We ran r2SCAN+rVV10 on one Cu atom on a free-standing h-BN sheet, one layer thick, with a 21.8° grain boundary built from 5-7 dislocation cores with N-N bonds (remark: not checked against measurements) and found that its energy barrier for penetration through the sheet from above, measured from the landing site is 1.69 eV and its penetration barrier from below, relative to the landing site is 1.91 eV.
When one W atom on free-standing graphene with a single C vacancy under 2% biaxial tensile strain is calculated with r2SCAN+rVV10 (remark: not checked against measurements; leaving the opening costs more), the permeation barrier across the sheet, referenced to the landing site is 3.61 eV.
When individual Fe atom on substrate-free graphene with an isolated C monovacancy is calculated with rev-vdW-DF2 on r2SCAN+rVV10 geometries (remark: not checked against measurements; an electronic state is unsure; leaving the opening costs more), the permeation barrier across the sheet, referenced to the landing site is 2.64 eV.
We ran HSE06+rVV10 on r2SCAN+rVV10 geometries on one Ir atom on free-standing monolayer 1H-MoSe2 with one Mo vacancy (remark: not checked against measurements; a trap on the path costs more to leave; leaving the opening costs more) and found that its permeation barrier across the sheet, referenced to the landing site is 0.21 eV.